Simulation summary

## atomic Si adsorbed on Mo/Si-terminated tetragonal MoSi2(110)
rev-vdW-DF2 results
remark: this method missed its lab check
E<sub>form</sub> using SiH<sub>4</sub> gas and H<sub>2</sub> gas as references: -0.54 eV

## (Y, Al) co-substituted perovskite SrTiO<sub>3</sub> (6 Y on Sr sites and 6 Al on Ti sites per 8 formula units), 1 SQS cell, stress = 0
HSE06 on r2SCAN+rVV10 geometries results
remark: not checked against measurements
formation energy relative to 0.25 perovskite SrTiO<sub>3</sub> + 0.75 perovskite YAlO<sub>3</sub>: 174.1 meV per formula unit

## LaNi<sub>2</sub>B<sub>2</sub>C (I4/mmm), r2SCAN-relaxed structure
HSE06 + Boltzmann transport with a constant mean free path results
remark: the same calculation in r2SCAN missed its lab check
apparent carrier conc. n<sub>Hall</sub> at 295 K (from magnitude of avg. R<sub>H</sub>): 4.87 ×10²² cm⁻³
Hall mobility per nanometre of carrier mean free path (T = 295 K): 1.05 cm²/Vs

## unsupported 8-cation-layer (011) slab cleaved from ferroelectric o-Hf<sub>0.5</sub>Zr<sub>0.5</sub>O<sub>2</sub> (Pca21), polar axis c, Hf and Zr in alternate planes, at -3% biaxial strain, with 1 × (OH⁻ added on the positive face and H⁺ added on the negative face) per 35 Å² cell
r2SCAN+rVV10 results
remark: not checked against measurements
σ<sub>xx</sub> of the identically strained bulk (x ∥ 5.09 Å in-plane lattice vector, tensile > 0): -13.63 GPa
in-plane stress perpendicular to the 5.09 Å cell edge in the bulk crystal at the same strain (tensile positive): -11.32 GPa
bulk shear stress magnitude τ at the same strain (in-plane, along the 5.09 Å cell edge): 0.10 GPa
surface stress component parallel to the 5.09 Å lattice vector (positive = tensile): 1.92 N/m
surface stress component perpendicular to the 5.09 Å axis (positive in tension): 6.42 N/m
shear surface stress abs(f<sub>12</sub>) (axis 1 along the 5.09 Å lattice vector): 0.33 N/m

## hydroxylated hexagonal La2O3(0001), with 10.0 OH per nm², band of the bend of OH bonded to three La (mixed with the bend of OH bonded to two La; the 4th highest in wavenumber of 6 such; 5 modes per cell), 1.2 nm² cell
DFT-PBEsol results
remark: not checked against measurements; one of several forms of this termination; rough, from few k-points
sum of the two in-plane components of the infrared intensity per cell: 370 km/mol

## gas-phase ion-pair formation e⁻ + In(O)Me → InMe⁺ + O⁻ + e⁻
B2GP-PLYP-D3(BJ)//ωB97X-D3(BJ) results
remark: not checked against measurements
0 K thermochemical limit for the reaction: 9.40 eV

## WCl<sub>5</sub>/OH:4H-SiC(0001), with each top-layer Si bonded to a single OH, not dissociated, surface concentration 1.02E14 cm-2
r2SCAN+rVV10 results
remark: an idealized termination
slab deformation energy: 0.01 eV
deformation energy of the adsorbate: 0.00 eV
interaction energy between the deformed adsorbate and the deformed surface: -0.47 eV
non-local van der Waals contribution to the adsorption energy: -0.34 eV
ΔZPE of adsorption: 0.01 eV
highest adsorbate harmonic frequency: 420 1/cm

## gas-phase DEA reaction GeH<sub>3</sub>I + e⁻ → GeH<sub>3</sub>⁻ + I
ωB97M-V//ωB97X-D3(BJ) results
remark: not checked against measurements
0 K thermochemical limit for the reaction: 1.11 eV

## c-In<sub>2</sub>O<sub>3</sub>, Pd<sub>In</sub> center, lowest-energy configuration for each charge state
DFT-r2SCAN results
remark: not checked against measurements
defect relaxation volume for q = 0: -3.2 Å^3

## monoclinic hafnium dioxide (P21/c, #14), Tc-for-Hf substitution, net spin 2 μB at charge -1 and 1 μB at charge -2
DFT-r2SCAN results
remark: such energies were too low in their lab check
vertical absorption energy for exciting an electron from the defect at charge -2 to the conduction band: 1.27 eV

## gas-phase ion-pair formation e⁻ + Ru(PMe3) → Ru⁻ + PMe3⁺ + e⁻
ωB97M-V//ωB97X-D3(BJ) results
remark: not checked against measurements; an atom's spin-orbit lowering may be too small
0 K thermochemical limit for the reaction: 8.46 eV

## RhBr<sub>3</sub> (C2/m)
rev-vdW-DF2 results
remark: not checked against measurements; has imaginary modes
harmonic formation free energy at 200 °C relative to solid Rh and gaseous Br<sub>2</sub> at 1 bar: -0.345 eV/atom
harmonic formation free energy at 300 °C relative to solid Rh and gaseous Br<sub>2</sub> at 1 bar: -0.283 eV/atom
harmonic formation free energy at 400 °C relative to solid Rh and gaseous Br<sub>2</sub> at 1 bar: -0.221 eV/atom

## gas-phase reaction SiMe3(NC4H8) + H2O → SiMe3(OH) + pyrrolidine, NC4H8: pyrrolidino
r2SCAN-D4//PBE0-D3(BJ) results
remark: not checked against measurements; the barrier from the reactants' complex may be much higher
one-step barrier height in enthalpy at 298 K with respect to the free reactants: 68.4 kJ mol⁻¹

## polar orthorhombic (Pca21) HfO2 with Ba on 3.12% of the cation sites and compensating vacancies on 1.56% of the O sites, clamped to the polar phase's (111) plane at -3% biaxial strain, in its own lowest orientation, one quasi-random Hf31BaO63 cell
HSE06 on r2SCAN+rVV10 geometries results
remark: not checked against measurements
energy relative to the polar orthorhombic Pca2_1 film: 0.0 meV per formula unit

## zinc-blende SiGe (F-43m), Ta on Si's site, an ordered alloy, net spin 0 μB at charge +1 and 1 μB at charge 0, in a metastable form at charge +1
HISS results
remark: such barriers missed their lab check, and real ones can be far lower
classical h⁺ capture barrier (CCD curve crossing, q<sub>initial</sub> = 0): 0.15 eV
non-radiative hole-capture barrier by Marcus theory, starting from charge state 0: 0.15 eV

## the gas-phase dissociative ionization e⁻ + Mo(MeCp)(CO) → Mo(MeCp)⁺ + CO + 2 e⁻
ωB97M-V//ωB97X-D3(BJ) results
remark: not checked against measurements; far from the other functionals; a ground state's spin is unsure
0 K thermochemical limit for the reaction: 7.68 eV

## bare RuAl(110), surface Ru atom (bonded to H, 6 Al and 4 Ru; 0.1 Å above the adsorbate-free surface's top heavy atom) beside intact adsorbed SiH3(NEt2), coverage 1.00 per nm²
RPBE ΔSCF on r2SCAN+rVV10 geometries results
remark: its lab check passed, but had no case like this; at best metastable, as a reacted form is lower
ruthenium 3d5/2 core-electron binding energy shift (ΔCEBE) from the same level in the substrate: -0.04 eV

## β-Si3N4(0001) with 6.0 F and 6.0 NH per nm², ligand transfer F* + HCl → Cl* + HF, which hands Cl to a top Si atom (originally bonded to 3 N and 1 F), 1.50 nm² cell
r2SCAN+rVV10 results
remark: not checked against measurements
reactant adsorption energy before reaction (negative means binding): -0.26 eV
reaction energy from the separated reactants to the separated products: 0.66 eV
ΔE<sub>rxn</sub> (separated reactants → adsorbed products, before desorption): 0.37 eV
ΔE<sub>des</sub> of the gaseous product: 0.29 eV

## reaction Ir(MeCp)(cod)(g) + 4/11 (CH3)3CNH2(g) → Ir(s) + 1.886 cod(g) + 4/11 HCN(g), cod: 1,5-cyclooctadiene
r2SCAN+rVV10//rev-vdW-DF2 results
remark: this method missed its lab check, putting depositions too far uphill
electronic reaction energy ΔE<sub>r</sub>: 1.02 eV
ΔG at 200 °C with each gas at 1 bar: 0.26 eV
ΔG at 300 °C with each gas at 1 bar: 0.10 eV
ΔG at 400 °C with each gas at 1 bar: -0.05 eV

## rutile TiO<sub>2</sub> with 1 Ti replaced by Zr in a supercell of 8 formula units, monodomain P1 film, (101) orientation, epitaxially clamped to RuO<sub>2</sub>, axes of the rutile aristotype, constant-strain response at 0 K
DFT (LDA) results
remark: the same calculation in r2SCAN+rVV10 missed its lab check; functionals disagree on whether it's polar; for one orientation of the dopants; the cell is polar, so this may be a frozen ferroelectric's response; undoped rutile TiO2 comes out much too soft
out-of-plane ε<sub>r</sub> between E = −1 and +1 MV/cm: 235
out-of-plane induced polarization at 1 MV/cm (stiffer sense): 18.54 μC cm⁻²
stored energy density at an out-of-plane field of 1 MV/cm in the stiffer direction: 7.17 J/cm³

## gas-phase dissociative electron attachment e⁻ + Nb(O)Me3 → NbMe3 + O⁻
ωB97M-V//ωB97X-D3(BJ) results
remark: not checked against measurements; unsure, as CCSD(T) disagrees
0 K thermochemical limit for the reaction: 6.49 eV

## clean (0001) facet of Ru, reaction [S]* + Ru(EtCp)2 → EtCp* + [S]Ru(EtCp) (Ru(EtCp)2 = bis(ethylcyclopentadienyl)ruthenium) at a full inhibitor layer of benzenethiol (bound by PhSH → C6H5* + S* + ½ H2; 1.9 per nm²), surface cell area 1.57 nm²
optB88-vdW//r2SCAN+rVV10 results
remark: not checked against measurements; from a constrained structure, not a true saddle
E<sub>TS</sub> relative to the separated reactants: 1.50 eV
activation barrier relative to the adsorbed state: 2.51 eV

## ordered In<sub>0.75</sub>Al<sub>0.25</sub>As (P-43m), Cr<sub>Al</sub> center, atomically ordered alloy
r2SCAN+rVV10 results
Q<sub>Bader</sub>(Cr), q = +1: 1.04 e
Q<sub>Bader</sub>(Cr), q = 0: 1.04 e
Q<sub>Bader</sub>(Cr), q = -1: 0.95 e

## otherwise H-covered Si(001)-(2×1) with SB steps (rebonded), reaction GeH4(g) → GeH3* + H* (dissociative adsorption) at the two atoms of the upper terrace's last dimer (bare Si and bare Si), 4.73 nm² supercell
HSE06-D3(BJ)//r2SCAN+rVV10 with a ωB97M-V cluster correction results
remark: not checked against measurements
reactant adsorption energy (negative if bound): -0.25 eV
product energy referenced to the separated reactants: -2.50 eV